When an In atom (bonded to 5 O at 2.06 to 2.26 Å) in amorphous In-Ga-Zn-O (In:Ga:Zn = 3:1:1) (pristine, quenched model 7) is calculated with HSE06 on r2SCAN geometries (remark: such values missed their lab check, which had only other elements; a learned potential made the glass; the sign means little, as η is near 1), the ¹¹⁵In nuclear quadrupole coupling constant (C_Q) is -128 MHz. When an In atom (bonded to 5 O; to 6 O without the defect; 3.20 Å from the defect) at interstitial H (charge -1; as a hydroxyl; nearest metals Zn at 2.4 Å, In at 2.6 Å, In at 2.9 Å, In at 3.0 Å and In at 3.0 Å) in amorphous In-Zn oxide (In:Zn = 5:1) is calculated with LAK on r2SCAN geometries (remark: such values missed their lab check, which had only other elements; a learned potential made the glass; the structure isn't a minimum in HSE06; it may ionize in a larger cell; metals trap two of the electrons, and in HSE06 such forms are almost never as stable as charge +1; includes a lasting rearrangement of the glass), the ¹¹⁵In nuclear quadrupole coupling constant (C_Q) is 193 MHz. We ran HSE06 on r2SCAN geometries on an In atom (bonded to 6 O at 2.14 to 2.29 Å) in amorphous In-Ga mixed oxide with a molar In-to-Ga ratio of 3:1 (pristine, quenched model 7) (remark: such values missed their lab check, which had only other elements; a learned potential made the glass; the sign means little, as η is near 1) and found that its ¹¹⁵In nuclear quadrupole coupling constant (C_Q) is 159 MHz. We ran HSE06 on r2SCAN geometries on an In atom (bonded to 6 O; 3.30 Å from the defect) at interstitial H (charge +1; as a hydroxyl; nearest metals In at 2.6 Å, In at 2.7 Å, In at 2.7 Å, Zn at 2.8 Å and In at 2.9 Å) in amorphous In-Zn oxide (In:Zn = 2:1) (remark: such values missed their lab check, which had only other elements; a learned potential made the glass; includes a lasting rearrangement of the glass) and found that its ¹¹⁵In nuclear quadrupole coupling constant (C_Q) is 192 MHz. We ran r2SCAN meta-GGA on an In atom (bonded to 5 O at 2.09 to 2.21 Å) in amorphous In-Ga-Zn-O (In:Ga:Zn = 2:3:1) (pristine, quenched model 7) (remark: such values missed their lab check, which had only other elements; a learned potential made the glass) and found that its ¹¹⁵In nuclear quadrupole coupling constant (C_Q) is 264 MHz and its quadrupole asymmetry parameter η is 0.69. When an In atom (bonded to 6 O at 2.12 to 2.23 Å) (the lower in coupling of 2 such) in amorphous In2O3 (defect-free, quenched sample 6) is calculated with r2SCAN meta-GGA (remark: such values missed their lab check, which had only other elements; a learned potential made the glass; the sign means little, as η is near 1), the ¹¹⁵In nuclear quadrupole coupling constant (C_Q) is -120 MHz and the quadrupole asymmetry parameter η is 0.92. When an In atom (bonded to 5 O; 3.12 Å from the defect) at interstitial H (charge +1; as a hydroxyl; nearest metals Ga at 2.4 Å, Ga at 2.6 Å, In at 2.8 Å, In at 3.1 Å and Zn at 3.3 Å) in a-InGaZnO4 (low density, 5.24 g/cc) is calculated with LAK on r2SCAN geometries (remark: such values missed their lab check, which had only other elements; a learned potential made the glass; includes a lasting rearrangement of the glass), the ¹¹⁵In nuclear quadrupole coupling constant (C_Q) is 228 MHz. When an In atom (bonded to 5 O; 3.75 Å from the defect) at an O vacancy holding two H (charge +2; as one H on metal and a hydroxyl; the missing O was bonded to 2 In and 1 Ga; nearest metals Ga at 1.8 Å, In at 2.3 Å, In at 2.9 Å, In at 3.7 Å and Ga at 3.7 Å) in amorphous In-Ga mixed oxide with a molar In-to-Ga ratio of 1:1 is calculated with r2SCAN meta-GGA (remark: such values missed their lab check, which had only other elements; a learned potential made the glass), the ¹¹⁵In nuclear quadrupole coupling constant (C_Q) is 140 MHz and the quadrupole asymmetry parameter η is 0.80. We ran HSE06 on r2SCAN geometries on an In atom (bonded to 5 O at 2.07 to 2.33 Å) in amorphous In-Ga oxide (In:Ga = 2:1) (defect-free, quenched sample 8) (remark: such values missed their lab check, which had only other elements; a learned potential made the glass) and found that its ¹¹⁵In nuclear quadrupole coupling constant (C_Q) is 396 MHz. We ran LAK on r2SCAN geometries on an In atom (bonded to 6 O; 2.71 Å from the defect) at interstitial H (charge -1; as a hydroxyl; nearest metals Ga at 2.4 Å, In at 2.7 Å, Ga at 2.8 Å, Ga at 3.0 Å and Ga at 3.0 Å) in amorphous In-Ga-Zn-O (In:Ga:Zn = 3:2:1) (remark: such values missed their lab check, which had only other elements; a learned potential made the glass; metals trap two of the electrons, and in HSE06 such forms are almost never as stable as charge +1) and found that its ¹¹⁵In nuclear quadrupole coupling constant (C_Q) is -232 MHz. We ran r2SCAN meta-GGA on an In atom (bonded to 6 O; 3.35 Å from the defect) at an O vacancy with one H 2.1 Å away (charge -1; as H on metal; the missing O was bonded to 3 In and 1 Zn; the metals nearest to the vacant site are In at 1.6 Å, In at 1.8 Å, Zn at 2.4 Å, In at 2.8 Å and In at 3.5 Å) in amorphous In-Ga-Zn-O (In:Ga:Zn = 10:1:1) (remark: such values missed their lab check, which had only other elements; a learned potential made the glass; it may ionize in a larger cell; metals trap two of the electrons, and in HSE06 such forms are almost never as stable as charge +1) and found that its ¹¹⁵In nuclear quadrupole coupling constant (C_Q) is -236 MHz and its quadrupole asymmetry parameter η is 0.31. We ran r2SCAN meta-GGA on an In atom (with a share of the trapped electrons; neighbours O at 2.09, 2.22, 2.28 and 2.32 Å; nearest metal In at 2.69 Å; 5.01 Å from the defect) at interstitial H (charge -1; as a hydroxyl; nearest metals Ga at 2.4 Å, Ga at 2.6 Å, In at 2.7 Å, Ga at 2.9 Å and In at 2.9 Å) in amorphous In-Ga mixed oxide with a molar In-to-Ga ratio of 1:2 (remark: such values missed their lab check, which had only other elements; a learned potential made the glass; metals trap two of the electrons, and in HSE06 such forms are almost never as stable as charge +1; includes a lasting rearrangement of the glass) and found that its ¹¹⁵In nuclear quadrupole coupling constant (C_Q) is -363 MHz and its quadrupole asymmetry parameter η is 0.44. We ran r2SCAN meta-GGA on an In atom (bonded to 6 O; 3.85 Å from the defect) at an O vacancy with two H 4.3 Å away (charge 0; as two H on metals; the missing O was bonded to 4 In; the metals nearest to the vacant site are In at 2.2 Å, In at 2.7 Å, In at 2.7 Å, In at 2.9 Å and Zn at 3.0 Å) in amorphous In-Zn oxide (In:Zn = 1:2) (remark: such values missed their lab check, which had only other elements; a learned potential made the glass; includes a lasting rearrangement of the glass) and found that its ¹¹⁵In nuclear quadrupole coupling constant (C_Q) is 202 MHz and its quadrupole asymmetry parameter η is 0.19. When an In atom (bonded to 6 O; 2.70 Å from the defect) at interstitial H (charge -1; as a hydroxyl; nearest metals Zn at 2.2 Å, Ga at 2.2 Å, In at 2.7 Å, Zn at 2.8 Å and Ga at 3.1 Å) in amorphous In-Ga-Zn-O (In:Ga:Zn = 1:2:1) is calculated with r2SCAN meta-GGA (remark: such values missed their lab check, which had only other elements; a learned potential made the glass; metals trap two of the electrons, and in HSE06 such forms are almost never as stable as charge +1), the ¹¹⁵In nuclear quadrupole coupling constant (C_Q) is -164 MHz and the quadrupole asymmetry parameter η is 0.59. We ran LAK on r2SCAN geometries on an In atom (bonded to 6 O; 3.75 Å from the defect) at an O vacancy (charge +2; the missing O was bonded to 3 In and 1 Zn; nearest metals In at 2.2 Å, In at 2.4 Å, In at 2.4 Å, Zn at 2.9 Å and Ga at 3.5 Å) in amorphous In-Ga-Zn-O (In:Ga:Zn = 2:1:1) (remark: such values missed their lab check, which had only other elements; a learned potential made the glass; includes a lasting rearrangement of the glass) and found that its ¹¹⁵In nuclear quadrupole coupling constant (C_Q) is 83 MHz. We ran LAK on r2SCAN geometries on an In atom (bonded to 6 O; 3.28 Å from the defect) at an O vacancy holding one H (charge +1; as H on metal; the missing O was bonded to 1 In, 1 Ga and 2 Zn; nearest metals Zn at 1.9 Å, Zn at 1.9 Å, In at 2.2 Å, Ga at 2.5 Å and Ga at 3.6 Å) in amorphous In-Ga-Zn-O (In:Ga:Zn = 1:4:1) (remark: such values missed their lab check, which had only other elements; a learned potential made the glass; the sign means little, as η is near 1) and found that its ¹¹⁵In nuclear quadrupole coupling constant (C_Q) is 256 MHz.